{"compound": "an extra Ir atom in amorphous Al2O3", "system": "charge +2, Fermi level at mid-gap, mean over cells' lowest sites", "method": "DD-PBE0 on r2SCAN geometries", "remark": "not checked against measurements; a learned potential made the glass; the glass settled further in some cells", "solution energy (atomic Ir reference) [eV]": -2.76}
{"compound": "interstitial molecular N2 in amorphous In-Ga-Zn-O with In:Ga:Zn of 2:3:1", "system": "q = 0, uncoordinated N2 molecule, no metal bonded to either N", "method": "r²SCAN", "remark": "a learned potential made the glass", "N–N bond length [angstrom]": 1.092, "highest harmonic LVM wavenumber of the defect in a rigid host [cm⁻¹]": 2416, "avg. Bader charge per atom of that N [e]": -0.03}
{"compound": "MnCl2(10-14)", "system": "reaction Mn(CH3)2* → Mn vacancy + Mn(CH3)2(g) at a top Mn atom (originally bonded to 5 Cl), 1.58 nm² cell", "method": "r2SCAN+rVV10", "remark": "not checked against measurements; a state may be metastable", "E_des(etch product) [eV]": 1.88}
{"compound": "gas-phase negative ion formation via e⁻ + CF3OH → CF3O⁻ + H", "system": "parent molecule: trifluoromethanol", "method": "PBE0-D3(BJ)//ωB97X-D3(BJ)", "remark": "not checked against measurements", "thermodynamic threshold (T = 0 K) [eV]": 0.54}
{"compound": "SiHCl2 adsorbed on the Si-terminated (111) face of C54-type TiSi2 after preadsorption of 8.8 Br atoms per nm²", "system": "1.36 nm² of surface per periodic cell", "method": "rev-vdW-DF2", "remark": "this method missed its lab check on clean surfaces; the surface itself rearranges; the layer rearranges into a higher form than its reference, and a lower one may exist; an adsorbed state may be short-lived; the layer has a lower arrangement that the search missed; the search may have missed a lower arrangement of the layer; may include a further rebuilding of the surface; the layer is metastable", "E_f [HCl(g)/SiH4(g)/H2(g) reference] [eV]": -1.16, "coverage-induced change in adsorption energy from the clean surface (positive if weaker) [eV]": 1.14}
{"compound": "Si(100)-(2×1), with one H on each dimer atom", "system": "etch step (*Si)2(*SiH)SiH + Br2(g) → (*Si)2(*SiH)SiBr + HBr(g) (Br2 replacing H), 1.18 nm² cell", "method": "RPBE//r2SCAN+rVV10", "remark": "r2SCAN+rVV10 missed its lab check on barriers; a lower path may exist; a spin crossing wasn't calculated; a structure isn't fully relaxed; its electronic state is in doubt; other bonds change too; the saddle covers only part of the step", "ΔE‡ from an intermediate [eV]": 1.41, "E_TS relative to the separated reactants [eV]": 1.26, "E_TS − E_products(ads) [eV]": 2.87}
{"compound": "abstraction NbF5(g) + H(g) → NbF4(g) + HF(g)", "method": "ωB97X-D3(BJ)", "length of the first reactant's niobium–fluorine bond undergoing reaction [angstrom]": 1.87, "Nb-F Mayer BO (reacting bond, reactant 1)": 0.93, "Hirshfeld charge q_Nb in reactant 1 [e]": 1.16}
{"compound": "gaseous ZrCl3(Me-amd)", "system": "name: trichloro(N,N'-dimethylacetamidinato)zirconium", "method": "binary-encounter-Bethe (BEB) theory on Hartree-Fock orbitals with an ωB97M-V threshold", "remark": "not checked against measurements; Hartree-Fock's electronic state may differ from DFT's", "maximum total ionisation cross section by electron impact [Å²]": 25.9, "electron energy E_max at peak ionization cross section [eV]": 76}
{"compound": "α-cristobalite SiO2(101) with 4.9 Q³ silanols/nm²", "system": "C atom (in a molecule with no bond to the surface; bonded to 3 H and C; one of 3 alike) of intact adsorbed NEt3, adsorption density 0.61 nm⁻²", "method": "r2SCAN on r2SCAN+rVV10 geometries", "Bader atomic charge q(C) in the electronic ground state [e]": 0.00, "net Bader charge of the core-ionized carbon atom, core-hole charge included [e]": -1.09, "ΔN_Bader of the adsorbate (core-hole state minus ground state, overestimates charge transfer)": 0.05, "max–min spread in initial-state C 1s chemical shifts among like atoms [eV]": 0.39}
{"compound": "non-crystalline Ta2O5 with 4.7 surface OH groups per square nanometer", "system": "reaction O-H* + Hf(MeCp)2Me2 → O-Hf(MeCp)Me2* + MeCpH (Hf(MeCp)2Me2 = dimethylbis(methylcyclopentadienyl)hafnium), cell footprint 1.27 nm²", "method": "HSE06-D3(BJ)//r2SCAN+rVV10", "remark": "not checked against measurements; one patch of a glass that a learned potential made; the slab has a lower form", "ΔE, separated reactants → adsorbed products [eV]": -1.72, "ΔE, separated reactants → separated products [eV]": -0.91, "energy required to desorb the gaseous product [eV]": 0.81}
{"compound": "monoclinic HfO2", "space_group": "P21/c", "system": "vacancy of Hf next to a vacancy of O, charge -3, spin 1/2, on the O site with 3 Hf at a mean 2.08 Å, about C1 symmetry, nucleus: O with 4 Hf at 2.10 to 2.27 Å, 2.1 Å from the atom with the most spin", "method": "HSE06", "isotropic hyperfine interaction with the oxygen-17 nucleus [MHz]": -6.55, "¹⁷O axial hyperfine parameter b with A∥ = a + 2b [MHz]": -1.76, "spin density integrated over the atom's Voronoi cell [electrons]": 0.013, "atomic s spin population ρ_s (PAW sphere) [electrons]": 0.001, "p-projected spin magnetization within the atom's PAW sphere [electrons]": 0.005}
{"compound": "fcc Rh(111)/Rh(111) interface with 3.6 × 10¹⁴ O atoms/cm² between the two sides", "system": "lower layer first, close-packed directions parallel, aligned electrodes", "method": "r2SCAN + Landauer transport", "remark": "this method missed its lab check on sharp joins of pure metals; an idealized interface; it has moments that may be an artifact", "RA [fΩ m²]": 0.183, "electron reflection coefficient R (mean) [%]": 28.4, "Landauer conductance per unit cross-sectional area [×10¹⁵ S/m²]": 1.555}
{"compound": "non-resonant production of the C⁺/Cl⁻ ion pair by electron impact on gaseous CCl", "method": "B2GP-PLYP-D3(BJ)//ωB97X-D3(BJ)", "remark": "not checked against measurements", "thermodynamic threshold (T = 0 K) [eV]": 11.84}
{"compound": "adsorbed ruthenium cluster of 5 atoms on graphene", "system": "most stable of the structures adsorbed flat", "method": "r2SCAN+rVV10", "smallest Ru-Ru separation within the cluster [angstrom]": 2.28, "shortest bond length to surface C [angstrom]": 2.13, "cluster charge by Bader (QTAIM) partitioning [e]": 0.99, "cluster net spin magnetic moment from Hirshfeld analysis [μB]": 2.1, "E_adh, frozen free-cluster reference (positive = bound) [eV]": 2.63}
{"compound": "Si dangling bond back-bonded to two N and one O near the Si2N2O/Si(001) interface", "system": "3.4 Å into the amorphous Si2N2O from interface 2, total charge 0, reaction: Si• + H2 → Si-H + H", "method": "HISS", "remark": "one path at one site in one model; the released atom ends up bonded, not free; an end point may not be fully relaxed; not checked against measurements", "forward reaction barrier [eV]": 0.80}
{"compound": "(In, La)-codoped w-AlN with In on 12.5% and La on 12.5% of cation sites", "system": "zero pressure, one Al36In6La6N48 SQS", "method": "GGA-PBEsol", "remark": "the same calculation in r2SCAN+rVV10 missed its lab check", "kt² [%]": 7.1}
{"compound": "reaction Co(CH2CHCH2)* → Co* + CH2CHCH2* on Co/Si-terminated CoSi(100) precovered with 8.5 SiCl per nm²", "system": "1.17 nm² of surface per periodic cell", "method": "optB88-vdW//rev-vdW-DF2", "remark": "the same calculation in rev-vdW-DF2 missed its lab check on clean surfaces' barriers; the layer rearranges into a higher form than its reference, and a lower one may exist; the program warned about an electronic state; an adsorbed state may be short-lived; the search may have missed a lower arrangement of the layer; a lower path may have been missed; no saddle, and the path may rise further", "maximum energy along the proposed path relative to the separately adsorbed products [eV]": 0.25}
{"compound": "a-InGaZnO4 at a low density of 5.24 g/cm³", "system": "H atom (of a hydroxyl; nearest O at 0.969 and 2.64 Å; its O has Zn at 1.95 Å (which has 4 O), Zn at 2.07 Å (4 O), In at 2.35 Å (6 O)) at interstitial H (charge +1; as a hydroxyl; nearest metals Zn at 2.4 Å, Zn at 2.5 Å, In at 2.7 Å, Ga at 3.5 Å and In at 3.6 Å)", "method": "LAK on r2SCAN geometries", "remark": "such values missed their lab check, which had only other elements; a learned potential made the glass", "quadrupolar coupling C_Q(²H) [MHz]": 0.295, "asymmetry η_Q of the quadrupole coupling tensor": 0.02}
{"compound": "an O vacancy with added H near the interface of amorphous HfO2 on amorphous InGa3Zn2O8", "system": "0.2 Å into the amorphous HfO2 from interface 1", "method": "HSE06", "remark": "one site in one model", "total spin magnetization in charge state +1 [μB]": 0.00, "length of the shortest bond formed by the H atom, with Hf, charge state +1 [angstrom]": 2.108, "IAO charge of the H atom, charge state +1 [e]": -0.29}
{"compound": "ZrAl3", "space_group": "No. 221", "system": "point defect V_{Zr}", "method": "r2SCAN + dilute-defect thermodynamics", "remark": "this method missed its lab check on diffusion in compounds", "apparent activation energy of defect formation at 300 °C in the perfectly stoichiometric compound [eV]": 0.67, "E_f^eff (300 °C, 0.2 at.% excess Al) [eV]": 0.00, "E_f^eff (300 °C, 0.2 at.% excess Zr) [eV]": 1.46}
{"compound": "β-Si3N4(0001) with 6.0 OH and 6.0 NH per nm², after replacing 6.0 OH per nm² by F", "system": "reaction OH(surface) + 1/2 F2(g) → F(surface) + 1/2 O2(g) + 1/2 H2(g), 1.50 nm² cell", "method": "HSE06//r2SCAN+rVV10", "remark": "not checked against measurements; the starting surface has a lower form", "mean reaction energy between zero coverage and this coverage [eV]": -0.70}
{"compound": "monoclinic ZrO2", "space_group": "No. 14", "system": "point defect Hg_{Zr}, total magnetization (μB): 0 for q = 0, 1 for q = -1, metastable minimum for q = -1", "method": "HISS", "remark": "one charge is never the lowest (negative U); the host also self-traps holes; such barriers missed their lab check, and real ones can be far lower", "hole capture barrier E_b (classical, CCD, initial charge state q = -1) [eV]": 2.05, "Marcus barrier for hole capture in charge state -1 [eV]": 1.80}
{"compound": "gas-phase dissociation AlH2(vinyl) → AlH2 + C2H3", "method": "CCSD(T)//ωB97X-D3(BJ)", "remark": "not checked against measurements", "bond dissociation energy at 0 K [eV]": 3.90}
{"compound": "silylation channel of the gas-phase TiCl4 + Si2Cl6 reaction leading to Ti(SiCl3)Cl3 + SiCl4", "method": "PW6B95-D3(BJ)//ωB97X-D3(BJ)", "remark": "not checked against measurements", "ΔH_r(T = 298 K) [kJ/mol]": 62.7}